DFT results

the trigonal ThCa4Ge3 (0001) surface [P-31m] was studied in r2SCAN, where its surface energy per unit area equals 0.7 J m⁻². A (001) slab of monoclinic UO2(SeO4) (uranyl selenate) [P21/c] was studied in r2SCAN+rVV10, where its semilocal ionization energy equals 8.80 eV and its semi-local DFT electron affinity (EA) equals 6.19 eV. trigonal Be6BN4 [P-3m1] was studied in r2SCAN, where its crystallographic density Dx equals 2.65 g/cc, its cohesive energy (E_coh) equals 5.23 eV per atom and its N(EF) equals 0.057 per eV per atom. Within r2SCAN, the ullmannite-type IrBiSe (100) surface (remark: on (100), next to Ir) is found to have an energy of dissociatively adsorbed H2 with adjacent fragments, using the r²SCAN functional of -0.81 eV. The (211) surface of Ta4Ir2N [Fd-3m] was studied in r2SCAN, where its surface energy per unit area equals 2.7 J m⁻². monoclinic HfGeO4 (hafnium germanate) [P21/c] was studied in HSE06, where its theoretical VBM–CBM gap equals 5.3 eV. Within BEEF-vdW, on RPBE's structures, the trigonal Al11Zn10Cu2Pd24Ta (11-20) surface [P-3m1] (slab: large) is found to have a BEEF-vdW hydrogen adsorption energy E_ads of -0.35 eV, a BEEF-vdW nitrogen adsorption energy E_ads of -1.30 eV and an E_ads(H) − E_ads(N) (BEEF-vdW) of 0.95 eV. tetragonal W2AcTlO8 [I-4] was studied in HSE06, where its theoretical minimum direct band gap equals 4.32 eV and its theoretical electronic band gap Eg with SOC included equals 4.05 eV.